Simulation summary

Compound	Case	Theory	Remark	Result
polar orthorhombic (Pca21) HfO2 with Al on 6.25% of the cation sites and compensating vacancies on 1.56% of the O sites	(111) film at +1% biaxial strain, one quasi-random Hf30Al2O63 cell, uniform polarization reversal with oxygen crossing the cation planes, through Pbcm	r2SCAN+rVV10	not checked against measurements	polarization reversal barrier 168.1 meV per formula unit; energy of the polarization-reversed state with respect to the starting state, for a fixed dopant arrangement 17.5 meV per formula unit; P_s along c (ΔP/2) 74.1 μC/cm2; out-of-plane spontaneous polarisation 42.7 μC/cm2
Si(100)-(2×1) with NH₂-Si-Si-H dimers, all oriented the same way along the row	reaction N-H* + InMe3 → N-InMe2* + CH4 (first ligand exchange), 1.18 nm² cell	ωB97M-V//r2SCAN+rVV10 with a CCSD(T) cluster correction	r2SCAN+rVV10 missed its lab check on barriers	ΔE‡ (from the adsorbed state) 1.23 eV; E_TS relative to separated reactants 0.22 eV; reverse barrier from the adsorbed products 1.89 eV
amorphous Ga-Zn oxide (Ga:Zn = 5:1)	O atom (neighbours Ga at 1.88 Å (which has 4 O), Ga at 1.88 Å (4 O), Ga at 1.92 Å (3 O); 2.96 Å from the defect) at an O vacancy holding one H (charge 0; as H on metal; the missing O was bonded to 2 Ga and 1 Zn; nearest metals Ga at 1.6 Å, Ga at 1.8 Å, Zn at 2.2 Å, Ga at 2.9 Å and Ga at 3.1 Å)	DFT (r2SCAN)	a learned potential made the glass; it may ionize in a larger cell; this form is never the stable one in HSE06	atomic s spin population ρ_s in the PAW sphere 0.007 electrons; on-site p spin magnetisation within the PAW radius 0.056 electrons
unsupported (001) nanosheet comprising 12 cationic layers of orthorhombic Pca21-HfO₂	polar axis c, bare, faces named by its polarization as cut	r2SCAN+rVV10	not checked against measurements; the film left that phase as it relaxed, and what it became depends on the search; the phase may yet survive in DFT; a lower form may have been missed	average bond length of 2-fold coordinated O at the negative polar surface 2.01 Å; mean Bader charge q_B of oxygen with 2 cation neighbours at the negatively polarised face -1.27 e; average bond length of 3-fold coordinated O at the negative polar surface 2.08 Å; mean Bader charge q_B of oxygen with 3 cation neighbours at the negatively polarised face -1.31 e
aqueous-phase hydrolysis of the Si-O linkage by H₃O⁺ in the Si(OSiH₃)₃-OSiH₃ cluster representing SiO₂	3 further explicit waters, etchant at 1 mol/L, a second alternative to the lowest path found, associative path	ωB97M-V/SMD//B3LYP-D4	this method missed its lab check; probably too high, as the hydronium must stay beside the bond	Gibbs free energy barrier at 25 °C (largest rise from the reactants or any preceding minimum) 102.8 kJ mol⁻¹
isolated niobium adatom on a two-layer pseudomorphic niobium film on the (110) surface of tantalum	-	RPBE	not checked against measurements; functionals disagree on its spin; the added element's arrangement is assumed	lowest-barrier direction's hop activation energy 0.233 eV
gas-phase dissociative electron attachment e⁻ + SeEtCl → SeEt + Cl⁻	-	r2SCAN-D4//ωB97X-D3(BJ)	not checked against measurements	thermodynamic energy threshold E_thr at 0 K -0.87 eV
gas-phase oxidative addition MoCp(CO)(NO) + CH3CH2I → Mo(C2H5)CpI(CO)(NO)	-	ωB97M-V//ωB97X-D3(BJ) (ωB97X-V for some structures)	this method missed its lab check on transition metals' reaction enthalpies	H(products) − H(reactants) at 298 K -160.4 kJ mol⁻¹; Gibbs free energy of reaction at 100 °C and 1 bar -89.1 kJ mol⁻¹; Gibbs free energy of reaction at 200 °C and 1 bar -69.7 kJ mol⁻¹; Gibbs free energy of reaction at 300 °C and 1 bar -50.6 kJ mol⁻¹; Gibbs free energy of reaction at 400 °C and 1 bar -31.6 kJ mol⁻¹
a free-standing (211) film of 5 cation layers cut from antipolar orthorhombic (Pbca) ZrO2	indexed on a 10.1 × 5.3 × 5.1 Å cell, bare	r2SCAN+rVV10	the same calculation in HSE06 missed its lab check; the k-mesh can miss a band edge	mean bulk-based ionization potential (IP) of the top and bottom surfaces 7.42 eV
the gas-phase ion-pair formation e⁻ + PClBr2 → PBr2⁺ + Cl⁻ + e⁻	-	PBE0-D3(BJ)//ωB97X-D3(BJ)	not checked against measurements	thermodynamic energy threshold E_thr at 0 K 8.15 eV
atomic O adsorbed on Ni(111)	-	rev-vdW-DF2	this method missed its lab check	reaction energy of formation from gaseous H₂O and gaseous H₂ -0.05 eV
β-silicon nitride	Ge-for-Si substitution complexed with interstitial O, charge -1, spin 1/2, about C1 symmetry, nucleus: Si with 4 N at 1.71 to 1.74 Å, 2.84 Å from the atom with the most spin	DD-PBE0 on HSE06 geometries	this charge is never the stable one; the isotropic part lacks core polarization	isotropic hyperfine constant a(²⁹Si) 2.45 MHz; anisotropic part b of the silicon-29 hyperfine interaction (where A∥ = a + 2b) -0.86 MHz